Calculated properties

Task: estimate the r²SCAN result for La3ZnAlS7 (P63).
Answer: conduction-band effective mass parallel to the ab plane 0.91 mₑ and me* along c 3.0 mₑ

Q: What does r2SCAN+rVV10 give for C8H9Cl2NO4 (P-1, triclinic)?
A: The effective mass of electrons at an angle of 8° to the crystallographic a axis is 2.4 mₑ and the me* at 9° from b is 19 mₑ.

Q: What does r2SCAN+rVV10 give for C14H12O8S4 (P-1)?
A: The effective mass of electrons at an angle of 3° to [110] is 2.0 mₑ, the effective mass of electrons at an angle of 13° to [1−10] is 3.6 mₑ and the effective electron mass at 10° to the ab-plane normal is 18 mₑ.

Task: estimate the r2SCAN+rVV10 result for BaCa2SnBr8 (P2/m, monoclinic).
Answer: effective mass of electrons at an angle of 2° to [10−1] 0.35 mₑ and electron effective mass along [101] 6.5 mₑ

Task: estimate the r2SCAN+rVV10 result for C12H14N2O4S (Pc, monoclinic).
Answer: electron m* (∥ b) 3.8 mₑ and mn* at 6° to the bc-plane normal 26 mₑ

Task: estimate the r2SCAN+rVV10 result for CsSrGaS3 (Cmcm).
Answer: electron m* (∥ a) 0.22 mₑ, me* along c 0.61 mₑ and electron m* (∥ b) 1.3 mₑ

Task: estimate the r²SCAN result for Na4Y3BiS8 (R-3m).
Answer: conduction-band effective mass parallel to the ab plane 0.67 mₑ and me* along c 0.91 mₑ

Task: estimate the r2SCAN+rVV10 result for PtSc7Br12 (R-3, rhombohedral).
Answer: conduction-band effective mass parallel to the ab plane 5.2 mₑ and me* along c 2.3 mₑ

Task: estimate the r2SCAN+rVV10 result for C13H18N2O3Sn (P-1).
Answer: electron m* at 3° relative to the c axis 1.4 mₑ and effective mass of electrons at an angle of 11° to [1−10] 16 mₑ

Q: What does r²SCAN give for RhSi3As2 (P1)?
A: The effective mass of electrons at an angle of 25° to [110] is 0.19 mₑ, the effective mass of electrons at an angle of 5° to [011] is 0.34 mₑ and the effective mass of electrons at an angle of 23° to the crystallographic a axis is 0.50 mₑ.

Q: What does r2SCAN+rVV10 give for C22H24CuN6O10 (P-1, triclinic)?
A: The electron m* (∥ b) is 16 mₑ.

Q: What does r²SCAN give for LiCuThS3 (Cmcm, orthorhombic)?
A: The electron m* (∥ a) is 0.92 mₑ, the electron m* (∥ b) is 1.3 mₑ and the me* along c is 3.0 mₑ.

Task: estimate the r²SCAN result for Li2AgHgF6 (P1).
Answer: effective mass of electrons at an angle of 11° to [1−11] 7.3 mₑ and effective mass of electrons at an angle of 21° to [10−1] 13 mₑ

Q: What does r²SCAN give for GdAcO3 (Pnma, orthorhombic)?
A: The electron m* (∥ b) is 0.35 mₑ, the me* along c is 0.39 mₑ and the electron m* (∥ a) is 0.39 mₑ.

Q: What does r²SCAN give for NaAc(SO4)2 (P-1, triclinic)?
A: The effective mass of electrons at an angle of 17° to [111] is 0.47 mₑ, the effective mass of electrons at an angle of 17° to [10−1] is 0.49 mₑ and the effective mass of electrons at an angle of 20° to [1−10] is 0.50 mₑ.

Task: estimate the r2SCAN+rVV10 result for CsCmS4 (P4/nbm, tetragonal).
Answer: conduction-band effective mass parallel to the ab plane 0.52 mₑ and me* along c 4.3 mₑ

Q: What does r²SCAN give for Ag2MnCr2S6 (C2/m, monoclinic)?
A: The electron m* (∥ a) is 1.3 mₑ, the electron effective mass perpendicular to the ab plane is 2.6 mₑ and the electron m* (∥ b) is 3.5 mₑ.

Task: estimate the r2SCAN+rVV10 result for MgHg2S3 (Imm2, orthorhombic).
Answer: electron m* (∥ a) 0.13 mₑ, electron m* (∥ b) 0.15 mₑ and me* along c 0.15 mₑ

Task: estimate the r2SCAN+rVV10 result for K3Er3NpS8 (R-3m, rhombohedral).
Answer: conduction-band effective mass parallel to the ab plane 2.9 mₑ

Q: What does r2SCAN+rVV10 give for RbAuPuS3 (Cmcm)?
A: The electron m* (∥ a) is 2.6 mₑ and the me* along c is 9.2 mₑ.

Task: estimate the r²SCAN result for BaCa2ZnF8 (P-1, triclinic).
Answer: effective mass of electrons at an angle of 23° to [1−1−1] 0.55 mₑ, effective mass of electrons at an angle of 14° to [1−11] 0.62 mₑ and effective mass of electrons at an angle of 21° to the crystallographic a axis 0.67 mₑ

Q: What does r²SCAN give for Ag2BeGeSe4 (I-4, tetragonal)?
A: The conduction-band effective mass parallel to the ab plane is 0.16 mₑ and the me* along c is 0.15 mₑ.

Task: estimate the r2SCAN+rVV10 result for LiTlGa2Cl8 (R-3, rhombohedral).
Answer: conduction-band effective mass parallel to the ab plane 0.99 mₑ and me* along c 6.1 mₑ

Q: What does r²SCAN give for SrCu2S2 (Fddd)?
A: The electron m* (∥ b) is 0.21 mₑ, the electron m* (∥ a) is 0.24 mₑ and the me* along c is 0.26 mₑ.

Task: estimate the r2SCAN+rVV10 result for C12H2F8N2S4 (P21/c, monoclinic).
Answer: electron m* (∥ b) 6.4 mₑ, electron m* at 15° relative to the c axis 7.9 mₑ and mn* at 15° to the bc-plane normal 27 mₑ

Q: What does r²SCAN give for Ac3ScRh2O9 (P-3m1, trigonal)?
A: The conduction-band effective mass parallel to the ab plane is 0.68 mₑ and the me* along c is 0.67 mₑ.

Task: estimate the r²SCAN result for Rb3Bi2PaO9 (P-3m1).
Answer: conduction-band effective mass parallel to the ab plane 0.15 mₑ and me* along c 0.82 mₑ

Task: estimate the r2SCAN+rVV10 result for (H3O)4(SO4)2·9H2O (Cm, monoclinic).
Answer: effective mass of electrons at an angle of 11° to [10−1] 0.54 mₑ, effective mass of electrons at an angle of 15° to [101] 0.55 mₑ and electron m* (∥ b) 0.57 mₑ

Task: estimate the r2SCAN+rVV10 result for C14H13AgF6N5P (P-1, triclinic).
Answer: electron m* at 10° relative to the c axis 1.7 mₑ, mn* at 15° to the bc-plane normal 9.0 mₑ and electron effective mass m* along a direction tilted 6° from the reciprocal axis b* 38 mₑ

Q: What does r2SCAN+rVV10 give for CsAu2PSe4 (I222, orthorhombic)?
A: The me* along c is 0.66 mₑ, the electron m* (∥ b) is 0.76 mₑ and the electron m* (∥ a) is 1.7 mₑ.

Q: What does r2SCAN+rVV10 give for BaAg2Te2 (Pnma)?
A: The electron m* (∥ b) is 0.21 mₑ, the electron m* (∥ a) is 1.3 mₑ and the me* along c is 1.4 mₑ.

Q: What does r²SCAN give for K2NaNpF6 (P21/c, monoclinic)?
A: The electron m* at 13° relative to the c axis is 0.62 mₑ, the electron m* (∥ b) is 0.63 mₑ and the mn* at 13° to the bc-plane normal is 0.64 mₑ.